1. MgVN2 in #166, (10-10) face, film thickness 5.0 Å: GGA-PBEsol electron work function 3.79 eV
2. Cu2InGaO4 in #164, neutral oxygen-site vacancy (next to 1 Cu and 3 Ga), calculated in a cell of 32 atoms: r²SCAN average outward relaxation of the first-neighbor shell around the defect -0.129 Å, largest atomic shift in the host crystal 0.440 Å